## Ba2TiO4 (space group P2_1/c, monoclinic), (010) slab, terminated by a half layer of Ba2O2 over Ba, 2 O, Ti, O, O, Ti, 2 O, Ba and Ba2O2, from the bulk band edges
hybrid DFT (HSE06) results
valence band maximum below the vacuum level: 5.18 eV

## C14H28Cu2O20 (space group P-1, triclinic), (010) slab, terminated by HO (out of H2O) over H (out of H2O) and H, from the bulk band edges
r2SCAN+rVV10 results
valence band maximum below the vacuum level: 5.68 eV

## KSb4F13 (space group I-4), (100) surface, ending in F over Sb, F, F, F, F and F, from the bulk band edges
DFT (r2SCAN) results
valence band maximum below the vacuum level: 7.72 eV

## ZnGa2O4 (space group Imma, orthorhombic), (011) slab, terminated by a half layer of Zn2Ga over O, from the bulk band edges
DFT (r2SCAN) results
valence band maximum below the vacuum level: 5.58 eV